DFT results

3R-TaSe₂ by BEEF-vdW => lowest ω_opt(Γ) (< 0 if imaginary) 129.7 cm^-1
GaAsO₄ [I-4] by DFT (PBEsol) (remark: doubtful) => hole effective mass (harmonic mean over directions) 3.530 m_0, Poisson's ratio ν_H in the Hill approximation 0.253